| Compound | Symmetry | Method | Remark | Result |
|---|---|---|---|---|
| Hg₄MgTe₅ | I4̄m2, No. 119 | r²SCAN+D3(BJ) | doubtful: the gap is so narrow that the bands may be crossed or inverted | computed min. direct gap 0.126 eV |
| TaRhNi2 | I4/mmm | PBEsol | doubtful: the average over energy may be far from the value at the Fermi level itself, and can even change the other way | density of states within about 0.2 eV of the Fermi energy 0.753 states/eV per atom |